Within HSE06, Mg4ZnSe5 (R3m) is found to have a calculated least direct gap of 3.06 eV and a calculated band gap with spin-orbit coupling of 2.92 eV.
The (10-14) surface of Cr<sub>3</sub>N<sub>2</sub> (R-3c, No. 167) was studied in r2SCAN, where its surface energy equals 1.74 J/m2.
BaRu2O8 (C2/m) was studied in r2SCAN, where its formation energy equals -1.27 eV/atom.
Within r2SCAN, sodalite-type tetracalcium trialuminate is found to have a density of 2.59 g/cm³, an energy above competing phases of 38 meV/atom and a cohesive energy of 6.19 eV/atom. Experiment gives Ca4Al6O13 (I-43m) a density of 2.5 g/cm³ (sodalite type, single crystal, directly measured density).
Within HSE06+D3, Sb<sub>3</sub>AsTe<sub>6</sub> (P2<sub>1</sub>/m, No. 11) is found to have a calculated band gap of 0.32 eV.
Within HSE06, V2SiO5 (I41/amd) is found to have a calculated least direct gap of 3.09 eV, a density of 3.91 g/cm³ and an energy above competing phases of -15 meV/atom.
Within the study of doping limits (r²SCAN+rVV10, against HSE06's band edges), ZnBa<sub>2</sub>As<sub>2</sub> (Ibam, No. 72) is found to have a n-type doping limit below the conduction-band bottom of 0.187 eV and a p-type doping limit above the valence-band top of -0.34 eV.
The (310) surface of Y<sub>3</sub>Ge<sub>2</sub> (P4/mbm, No. 127) was studied in the study of adsorption in BEEF-vdW (on RPBE's structures), where its spread of the adsorption energy of O over BEEF-vdW's ensemble equals 0.51 eV.
Within RPBE, the (201) surface of ZnCu<sub>2</sub>Ho<sub>2</sub> (P4/mbm, No. 127) is found to have an adsorption energy of H by RPBE of -0.641 eV, an adsorption energy of CO by RPBE of -1.09 eV and an adsorption energy of H less that of CO by RPBE of 0.45 eV.
AlSc<sub>3</sub>O (Pm-3m, No. 221) was studied in r²SCAN+rVV10, where its net magnetic moment equals 0.00 μB/atom.
Within r2SCAN, the (010) surface of Mo<sub>2</sub>Ti<sub>4</sub>Si<sub>5</sub> (Ibam, No. 72) is found to have a surface energy of 2.03 J/m2.
Within r²SCAN with the RPA's correction, Ru<sub>3</sub>WSi<sub>2</sub> (P4/mmm, No. 123) is found to have a mean energy of a set of vacancies with the RPA's correction of 1.88 eV.